| Crystal | Case | Functional | Remark | Segregation energy from an interstitial site in bulk CoSi2 (negative if bound) [eV] |
|---|---|---|---|---|
| interstitial B in the coincidence interface between Ta-terminated WC-type TaN(0001) and Si-terminated CoSi₂(111) | minimum-energy interstitial site, 1 solute atom/0.86 nm², supercell matching 7:12 surface cells, rotation θ = 10.9°, ε(TaN) = -2.2%, -2.2% | DFT (r2SCAN) | not checked against measurements; an idealized interface, with no sites tried inside the TaN | -2.63 |